Simulation summary

At the rev-vdW-DF2 level, AlHCl adsorbed on Al/Cu-terminated θ-CuAl2(101) shows a nearest-neighbour Al_ads–Cu_surf distance of 2.38 Å, a shortest bond between an Al atom of the adsorbate and an Al atom of the surface of 2.74 Å, a nearest-neighbour H_ads–Al_surf distance of 1.80 Å, a d(Al–Cl) in the adsorbate of 2.12 Å and a d(Al–H) in the adsorbate of 1.70 Å.